A 2D form of ordered AsOCl0.5Br0.5 was studied in DFT-PBEsol, where its IP equals 7.02 eV. Within DFT-PBE, a sheet of AlAs is found to have an IP of 5.21 eV.